Computed values

formula & space group & system & method & remark & result \\
\hline
trigonal W3NbS2Se6 & P3m1, no. 156 & - & DFT-LDA & - & electronic density of states near the Fermi level (within about 0.4 eV) 0.234 states/eV per atom \\
NbCdI4 & C2/m & - & HSE06+D3(BJ) & - & formation energy -0.67 eV atom⁻¹ \\
InBiTa2O8 & P-1 & +1.6% biaxial strain in the (001) plane & optB88-vdW & - & calculated direct band gap 3.169 eV \\
hexagonal AcCsTe2 & P63/mmc, no. 194 & - & PBEsol+SOC & doubtful: it includes the strain energy of another functional's geometry & formation energy -1.44 eV atom⁻¹ \\
CuAlSn & F-43m & - & DFT (PBEsol) & - & lowest zone-centre optic mode frequency (negative when imaginary) 179.4 1/cm; electron-phonon coupling parameter 0.318; electronic MFP λe (T = 300 K) 15.87 nm \\
trigonal Ga2InTeSe2 & P3m1, no. 156 & (0001) plane strained biaxially by +1.2% & MACE-MPA-0+D3(BJ) (machine-learned potential) & without LO-TO splitting & top zone-centre optical mode 265 1/cm \\
cubic Ni2Ti & Fd-3m, no. 227 & [001] axis strained uniaxially by +1.6% & SCAN+rVV10 & - & electronic density of states near the Fermi level (within about 0.2 eV) 1.087 states/eV per atom; strain energy per atom 2.162 meV/atom; tension-positive uniaxial stress 3.926 GPa \\
rhombohedral Zn4MgSe3Te2 & R3m, no. 160 & (0001) plane strained biaxially by +1% & HSE06 hybrid DFT & - & atomic volume 26.6 A^3/atom \\